Computed values

Calculations on a neutral P atom on Si's site in clean 2×1 Si(001) with all top-layer sites occupied by arsenic (2.36 nm² slab cell) with r²SCAN+rVV10 yield a mean length of the P atom's bonds to the host (in the ninth atomic layer) of 2.35 Å.
With r²SCAN+rVV10, we obtain for the reaction P (adatom) + Si (top layer) → P (top layer) + Si (adatom) (incorporation of an adatom) on bare Si(001)-(2×1) surface, biaxial strain +3.0% (2.51 nm² slab cell) (remark: a bare dimer is flat rather than buckled in some state; its electronic state is in doubt; on this stretched face a flat dimer may be lower) an average P–substrate bond length for P incorporated in the top layer of 2.32 Å.